Q: What does PBE0-D3(BJ)//ωB97X-D3(BJ) give for the gas-phase dissociative electron attachment e⁻ + CHBr2 → CBr2 + H⁻ (remark: not checked against measurements)?
A: The thermochemical threshold E$_{th}$(0 K) is 3.24 eV.

Task: estimate the PBE0-D3(BJ)//ωB97X-D3(BJ) result for the gas-phase dissociative electron attachment e⁻ + GeMe3(CH2Ph) → GeMe3 + CH2Ph⁻ (remark: not checked against measurements).
Answer: thermochemical threshold E$_{th}$(0 K) 2.05 eV

Task: estimate the r2SCAN meta-GGA result for Al interstitial in carbon-doped oxide (SiCOH) with CH3:Si = 2:3 (charge +1, mean over cells' lowest sites) (remark: this method missed its lab check; the glass is a bond-switching model).
Answer: NN distance around Al 1.56 Å

Q: What does HSE06-D3(BJ)//r2SCAN+rVV10 give for the ligand transfer F* + Ga(NMe2)3 → NMe2* + GaF(NMe2)2, which hands NMe2 to a top Hf atom (originally bonded to 5 F and 1 O) on am-HfO$_{2}$ with 6.7 F per nm² of surface (1.19 nm² cell) (remark: r2SCAN+rVV10 missed its lab check on barriers; a higher saddle may lie on the way; a lower path may exist; one patch of a glass that a learned potential made; the product has a lower form; the surface is metastable, as it has a lower form)?
A: The E$_{a}$,overall (largest rise from any state to a later one, incl. desorption) is 2.74 eV.

Q: What does scalar-relativistic LDA give for a free pair of neutral sodium and technetium atoms (lowest electronic state found, relative to the separate atoms) (remark: not checked against measurements)?
A: The two-body interaction energy at 0.5 Å separation is 938.1 eV, the two-body interaction energy at 0.6 Å separation is 513.1 eV, the two-body interaction energy at 0.7 Å separation is 300.1 eV, the two-body interaction energy at 0.8 Å separation is 188.0 eV, the two-body interaction energy at 0.9 Å separation is 122.1 eV and the two-body interaction energy at 1 Å separation is 80.18 eV.

Task: estimate the r2SCAN+rVV10//rev-vdW-DF2 result for SiBr$_{2}$N(CH$_{3}$)$_{2}$(ads) on TaSi$_{2}$(10-12) with Si termination (remark: the same calculation in rev-vdW-DF2 missed its lab check).
Answer: ΔE$_{f}$ (references: CH$_{4}$(g), NH$_{3}$(g), SiH$_{4}$(g), HBr(g), H$_{2}$(g)) -1.81 eV

Task: estimate the DFT (PBEsol) result for perovskite-structured CaTiO$_{3}$ ((001) film at -3% biaxial strain, space group Pm, pseudocubic axes a ≤ b) (remark: not checked against measurements).
Answer: mean Ti polar displacement along the a axis 0.000 Å, average polar displacement of Ti along b 0.000 Å and c component of the average Ti polar displacement 0.142 Å

Task: estimate the transition-state theory on r2SCAN+rVV10 result for the reaction [CHO2]* + Hf(NMe2)4 → NMe2* + [CHO2]Hf(NMe2)3 (Hf(NMe2)4 = tetrakis(dimethylamido)hafnium) at a full inhibitor layer of HCOOH (bound by HCOOH + NH2* → CHO2* + NH3; 4.3 per nm²) on a-Si$_{3}$N$_{4}$ with 4.3 NH$_{2}$/nm² and 4.3 NH/nm² (1.16 nm² cell, gas at 10 Pa) (remark: not checked against measurements; an unconfirmed saddle; its edge-sharing tetrahedra may be unusually reactive; one patch of a glass that a learned potential made; other bonds change too; the slab has a lower form; with estimated vibrations).
Answer: lg(A/s⁻¹) for the forward reaction of the adsorbed reactant, T = 250 °C 12.3 and common logarithm of the forward reaction rate coefficient (per second, from the adsorbed state) at 250 °C 4.2

Task: estimate the r2SCAN+rVV10//rev-vdW-DF2 result for Al(Me-amd)(CH3) adsorbed on Ni(111) (Me-amd: N,N'-dimethylacetamidinate) (remark: the same calculation in rev-vdW-DF2 missed its lab check).
Answer: formation energy ΔE$_{f}$ with respect to solid aluminum and gaseous CH$_{4}$, NH$_{3}$ and H$_{2}$ 2.51 eV

Task: estimate the r2SCAN meta-GGA result for a carbon–hydrogen defect pair (C$_\text{P}$–H$_\text{i}$) in indium phosphide (InP) (charge 0, C3v symmetry, local vibrational mode: the highest of 4, mainly a stretch of C-H).
Answer: harmonic frequency ω 2841 cm^-1, ω$_{harm}$ (64-site cell, 1 k-point) 2861 cm^-1, wavenumber ν̃ in the harmonic approximation for ²H on the defect's H site 2081 cm^-1 and harmonic LVM frequency (defect carbon as ¹³C instead of ¹²C) 2833 cm^-1

Task: estimate the RPBE ΔSCF on r2SCAN+rVV10 geometries result for a C atom (bonded to 3 C; C-C 1.35 to 1.51 Å; one of 2 alike) of gaseous pentamethylcyclopentadiene (C5Me5H) (isolated molecule).
Answer: C 1s XPS binding energy on the vacuum scale with single-line experimental calibration 289.17 eV and C 1s core-level shift with respect to C bound to 4 H atoms in gaseous CH$_{4}$ -1.67 eV

Task: estimate the HSE06 ΔSCF on r2SCAN geometries result for a boron interstitial defect (B$_\text{i}$) in silicon (Si) (charge -1, atom: Si with 4 Si at 2.30 to 2.33 Å, bonded to the defect's own Si) (remark: such values missed their lab check; one k-point can split like atoms by about 0.3 eV; the frozen core may make Si's shifts 10 to 20% too large).
Answer: Si 2p core-level shift (CLS) referenced to the ideal bulk crystal -0.83 eV